Computed values

r2SCAN+D3(BJ) run on orthorhombic Nb₂Se₈TaW (No. 25), neutral point defect V_{Nb} (site 1 of 2), 48-atom cell finished: mean outward relaxation of the nearest neighbours around the defect = -0.061 angstrom, largest displacement of a host atom = 0.477 angstrom
r2SCAN run on tetragonal AlMg₃Sr₄ (No. 123), neutral point defect Mg_{Sr} (8-fold site), 32-atom cell finished: mean outward relaxation of the nearest neighbours around the defect = -0.413 angstrom, largest displacement of a host atom = 0.532 angstrom
r2SCAN run on triclinic ordered Ga₁.₅Al₀.₅NP (No. 1), neutral point defect V_{Al} (4-fold site), 32-atom cell (remark: doubtful: the result may have an error that comes from the set-up or the analysis) finished: mean outward relaxation of the nearest neighbours around the defect = 0.607 angstrom
r2SCAN run on TiNb3C2N2 (I4/mmm), neutral Nb vacancy (next to 4 C and 2 N), 32-atom cell finished: mean outward relaxation of the nearest neighbours around the defect = 0.021 angstrom, largest displacement of a host atom = 0.131 angstrom
r2SCAN run on In3Ga5P2As6 (P1), neutral As-on-P antisite (site 1 of 2), 32-atom cell finished: mean outward relaxation of the nearest neighbours around the defect = 0.061 angstrom, largest displacement of a host atom = 0.065 angstrom
r2SCAN run on tetragonal PdPt₃Sb₄Sr₂ (No. 115), neutral point defect Pd_{Sb} (site 3 of 3), 30-atom cell finished: mean outward relaxation of the nearest neighbours around the defect = 0.225 angstrom, largest displacement of a host atom = 0.336 angstrom
r2SCAN run on orthorhombic As₂S₂Ti₇ (No. 44), neutral point defect V_{S}, 33-atom cell finished: mean outward relaxation of the nearest neighbours around the defect = -0.040 angstrom, largest displacement of a host atom = 0.232 angstrom
r2SCAN run on CrFe2GaC (P4/mmm), neutral Cr vacancy, 30-atom cell finished: mean outward relaxation of the nearest neighbours around the defect = -0.127 angstrom, largest displacement of a host atom = 0.127 angstrom
PBEsol run on trigonal S₃Ti₂ (No. 163), neutral point defect V_{S}, 40-atom cell finished: mean outward relaxation of the nearest neighbours around the defect = 0.217 angstrom, largest displacement of a host atom = 0.271 angstrom
r2SCAN run on orthorhombic NO₂TiY (No. 24), neutral point defect V_{Ti}, 40-atom cell finished: mean outward relaxation of the nearest neighbours around the defect = -0.065 angstrom, largest displacement of a host atom = 0.817 angstrom
r2SCAN run on cubic AlCoRhZn (No. 216), neutral point defect V_{Zn}, 32-atom cell finished: mean outward relaxation of the nearest neighbours around the defect = -0.038 angstrom, largest displacement of a host atom = 0.063 angstrom
r2SCAN run on tetragonal AsCu₂O₄ (No. 141), neutral point defect Cu_{As}, 28-atom cell finished: mean outward relaxation of the nearest neighbours around the defect = 0.264 angstrom, largest displacement of a host atom = 0.299 angstrom